Calculated properties

With DFT (LDA), we obtain for Pd2AuZn3 [P4/mmm] (at 10 GPa) an average volume per atom of 13.1 Å³ per atom. Calculations on Ti5W [P4/mmm, #123] with GAM yield a formation energy from the elements of 0.12 eV per atom.